At the HSE06 level, interstitial H near Si<sub>3</sub>N<sub>4</sub>-covered polar faces of Al<sub>0.25</sub>Ga<sub>0.75</sub>N (in Al<sub>0.25</sub>Ga<sub>0.75</sub>N, 2.0 Å from interface 2 on its N face (000-1) facing Si<sub>3</sub>N<sub>4</sub>, relaxed with 1 N bond(s) at charge +1 and 3 Al bond(s) at charge -1) (remark: one site in one model; a metastable level; this method missed its lab check) shows a vertical transition level relative to the valence band maximum of Al<sub>0.25</sub>Ga<sub>0.75</sub>N, q = 0 → -1 of 3.05 eV, a Franck-Condon relaxation energy in charge state -1 after the vertical transition from 0 of 1.21 eV, a vertical transition level relative to the valence band maximum of Al<sub>0.25</sub>Ga<sub>0.75</sub>N, q = -1 → 0 of 1.02 eV, a Franck-Condon relaxation energy in charge state 0 after the vertical transition from -1 of 0.82 eV and a total mass-weighted displacement, 0/-1 of 1.6 amu^½ Å.